DFT results

pristine Mo(110), reaction MoO2Cl2 → MoO2Cl* + Cl* at a full inhibitor layer of 1,2,4-triazole (bound by triazole → C2H3N3*; 2.6 per nm²), 1.54 nm² supercell, gas pressure 10 Pa / transition-state theory on rev-vdW-DF2//r2SCAN+rVV10 (remark: not checked against measurements; with estimated vibrations) / Arrhenius activation energy of the reaction from the adsorbed state (400 °C): 1.35 eV / log10 of the rate constant of the reaction from the adsorbed state in s⁻¹ (400 °C): 3.1 / log10 of the reverse rate constant in s⁻¹ (400 °C): 1.7 / log10 of the forward rate per site in s⁻¹, ignoring the reverse reaction (400 °C): 3.1
Ru(0001): C₂H₄* → 2 CH₂* / harmonic transition-state theory on rev-vdW-DF2 (remark: this method missed its lab check on barriers) / log10 of the forward rate constant in s⁻¹ (200 °C): 3.8 / log10 of the forward rate constant in s⁻¹ (300 °C): 5.5 / log10 of the forward rate constant in s⁻¹ (400 °C): 6.7 / log10 of the backward rate constant in s⁻¹ (300 °C, per site at unit coverages): 3.1 / log10 of the reaction probability per collision from the gas (300 °C): 0.0
O-vacancy defect near the interface of an amorphous HfO₂ film on amorphous InGaZn₄O₇, layer: amorphous HfO₂, distance from interface 1: 5.4 Å, bonded atoms: 3 Hf / HSE06 (remark: one site in one model; shallow levels aren't counted; the defect moves or rebonds away from this site; a lower structure may be missing) / stable charge across the gap of amorphous InGaZn4O7: 2 e
perovskite BaTiO3 with 1 Ga for Ti and 1 F for O in 8 formula units, lowest arrangement found, stress-free, space group Cm, pseudocubic axes a ≤ b ≤ c, single domain at 0 K and fixed strain / LDA (remark: the same calculation in r2SCAN+rVV10 missed its lab check; a very soft mode makes the permittivity uncertain along one axis; functionals disagree over twofold along one direction; the cell is polar, so this may be a frozen ferroelectric's response) / mean static permittivity: 302 / static permittivity along a: 435 / static permittivity along b: 435 / static permittivity along c: 36.0
initially bare rutile TiO2(110), after adsorbing 0.9 HF per nm², 1.15 nm² cell / r2SCAN+rVV10 (remark: from a provisional projection; sensitive to the slab's thickness) / mean ICOHP of the intact back bonds to O before the modification (surface Ti bonded to 1 F of the added atoms): -4.71 eV / mean ICOHP of the intact back bonds to O after the modification (surface Ti bonded to 1 F of the added atoms): -3.74 eV
gas-phase reaction IrCl → Ir + Cl / a collision-limit estimate on r2SCAN-D4//PBE0-D3(BJ) (remark: not checked against measurements; spin-orbit coupling is treated only roughly) / log10 of an upper bound on the high-pressure rate constant in s⁻¹ (200 °C): -24.1 / log10 of an upper bound on the high-pressure rate constant in s⁻¹ (300 °C): -17.2 / log10 of an upper bound on the high-pressure rate constant in s⁻¹ (400 °C): -12.4
[VO(H₂O)₅]²⁺(aq), doublet state, octahedral geometry / ωB97M-V/SMD//B3LYP-D4 with no outer waters / intrinsic atomic orbital charge on V: 1.46 e / mean intrinsic atomic orbital charge per water ligand: 0.19 e / intrinsic atomic orbital charge on the oxo ligand: -0.43 e / intrinsic atomic orbital charge on the most positive H: 0.454 e / spin population on V: 1.16
hydroxylated α-cristobalite SiO₂(101) with 4.9 single silanols per nm², reaction O-AlCl2* + H2O + H2O → O-AlCl(OH)* + HCl + H2O (co-reactant's ligand exchange; following O-H* + AlCl3 → O-AlCl2* + HCl; the grafted Al is bonded to one O and one OH of the surface), lateral cell area of 1.63 nm² / r2SCAN+rVV10 (remark: the saddle covers only part of the step) / H-O distance at the transition state (a bond that the reaction forms): 1.14 Å / H-Cl distance at the transition state (a bond that the reaction forms): 1.81 Å / Al-O distance at the transition state (a bond that the reaction forms): 1.76 Å / O-H distance at the transition state (a bond that the reaction breaks, shorter of two): 1.05 Å / O-H distance at the transition state (a bond that the reaction breaks, longer of two): 1.28 Å / Al-Cl distance at the transition state (a bond that the reaction breaks): 3.51 Å
(312) TB in β-Sn / PBEsol (remark: the same calculation in r2SCAN missed its lab check; may depend on the cell's size; sensitive to the k-points) / grain boundary energy: 0.199 J/m²
cubic W [Im3̄m], sheared along [111̄] on (112), cell otherwise free to relax / RPBE (remark: not checked against measurements; in r2SCAN an instability sets in before the peak) / engineering shear strain at the peak stress: 35 %
amorphous mixed oxide of indium, gallium and zinc in the atomic proportions 2:3:1, O atom (bonded to 1 In and 2 Ga; 3.29 Å from the defect) at interstitial H (charge -1; as H on metal; nearest metals Zn at 1.6 Å, Ga at 1.9 Å, Zn at 2.3 Å, Ga at 2.8 Å and Ga at 3.0 Å) / HSE06 on r2SCAN geometries (remark: such values missed their lab check; a learned potential made the glass; usually not the lowest form at this charge) / quadrupole coupling C_Q of ¹⁷O: 4.14 MHz
a-Si₃N₄ surface at coverages of 4.3 nm⁻² for NH₂ and 4.3 nm⁻² for NH, C atom (in C9H10O2Ru; bonded to 2 H, C and Ru) of reacted RuCpEt(CO)2 (inserted into a surface Si-N bond), adsorbed at an areal density of 0.86/nm² / PBEsol ΔSCF on r2SCAN+rVV10 geometries (remark: not checked against measurements; one small patch, and a learned potential made the glass; the surface is metastable, as it has a lower form; other products may be lower) / core-level C 1s binding-energy shift (relative to C bonded to 2 H, C and Ru in gaseous RuCpEt(CO)2): -2.07 eV
Al(CH3CH(CH2)CH3)2(EtCp) adsorbed on Al/Ir-terminated IrAl(110) / r2SCAN+rVV10//rev-vdW-DF2 (remark: the same calculation in rev-vdW-DF2 missed its lab check) / adsorption energy (negative if bound): -3.97 eV / formation energy (against Al(s), CH4(g) and H2(g)): 9.58 eV
AlN (wurtzite), La content 8.33% of cation sites, (0001)-oriented film at 0% epitaxial strain, biaxial, one Al₄₄La₄N₄₈ special quasirandom structure, uniform switching through the hexagonal layered (h-BN-type) phase / HSE06 on r2SCAN+rVV10 geometries (remark: not checked against measurements) / switching barrier: 439.7 meV per formula unit
Zr5AgSb3 [P63/mcm], r2SCAN structure / PBEsol / mean Fermi velocity: 3.53 ×10⁵ m/s
low-density amorphous structure of InGaZnO₄ at 5.53 grams per cubic centimetre, In atom (bonded to 5 O and 1 H; to 6 O without the defect; 1.89 Å from the defect) at interstitial H (charge -1; as H on metal; nearest metals Zn at 1.7 Å, In at 1.9 Å, Zn at 2.9 Å, In at 2.9 Å and In at 3.4 Å) / r2SCAN (remark: such values missed their lab check, which had only other elements; a learned potential made the glass; usually not the lowest form at this charge) / quadrupole coupling C_Q of ¹¹⁵In: -137 MHz / field-gradient asymmetry η: 0.82
gas-phase dissociative electron attachment e⁻ + TeH(NEtMe) → Te(NEtMe)⁻ + H / CCSD(T)//ωB97X-D3(BJ) (remark: not checked against measurements) / thermochemical threshold energy at 0 K: 0.83 eV
SiH(CH3)2 adsorbed on Ir(111) / rev-vdW-DF2 (remark: some starts fell apart, so it may be short-lived) / net Bader charge on the adsorbate: 0.47 e / work function change on adsorption (one adsorbate per 1.03 nm²): -0.39 eV / highest harmonic wavenumber of the adsorbate: 3001 cm-1
product complex for the gas-phase ligand-exchange reaction Al(CH₃)₂Cl + Si₂H₆ → AlH(CH₃)Cl + CH₃SiH₂SiH₃, spin multiplicity 1 / PW6B95-D3(BJ)//ωB97X-D3(BJ) (remark: not checked against measurements) / enthalpy at 298 K relative to the separated reactants: -25.1 kJ/mol
L12 ScIr3 [Pm-3m] / TASK (remark: not checked against measurements) / product ρλ of resistivity and mean free path (constant mean free path): 6.42 ×10⁻¹⁶ Ω m²
bare TiN(100) slab, reaction [C2H3O2]* + Hf(NMe2)4 → NMe2* + [C2H3O2]Hf(NMe2)3* (Hf(NMe2)4 = tetrakis(dimethylamido)hafnium) at a full inhibitor layer of acetic acid (bound by AcOH → C2H3O2* + ½ H2; 5.6 per nm²), slab cell with a surface area of 1.78 nm² / optB88-vdW//r2SCAN+rVV10 (remark: not checked against measurements; from a constrained structure, not a true saddle; its electronic state is in doubt) / activation barrier (from the adsorbed state): 3.39 eV
interstitial O₂ in a-InGaZnO with In:Ga:Zn = 3:1:2, site by a void, relaxed structure for q = 0: triplet O₂, zero metal coordination on each O / DD-PBE0 (remark: a learned potential made the glass; not checked against measurements, and a related check on crystals missed; one site in one model) / transition level below conduction band (0/-2): 0.37 eV / transition level below conduction band (0/-1): 0.61 eV / transition level below conduction band (-1/-2): 0.12 eV
wurtzite GaN [P63mc], Fe on Ga's site, charge -1, spin 2, about Cs symmetry, nucleus: Ga with 4 N at 1.91 to 1.97 Å, 3.18 Å from the atom with the most spin, mean of 2 alike / r2SCAN on HSE06 geometries / quadrupole coupling eQVzz/h of ⁶⁹Ga: -13.0 MHz / net spin on the atom (in its Voronoi cell): 0.004 electrons
Nd2CuO4-type La₂PdO₄, after r2SCAN structural relaxation / r2SCAN (remark: it has a gap, or nearly one, in some functional, so may be no metal) / ballistic conductance per area (across the (001) plane): 0.00848 ×10¹⁵ S/m² / ballistic conductance per area (across the (100) plane): 0.206 ×10¹⁵ S/m² / ballistic conductance per area (across the (110) plane): 0.219 ×10¹⁵ S/m² / ballistic conductance per area (across the (101) plane): 0.196 ×10¹⁵ S/m² / ballistic conductance per area (across the (111) plane): 0.214 ×10¹⁵ S/m²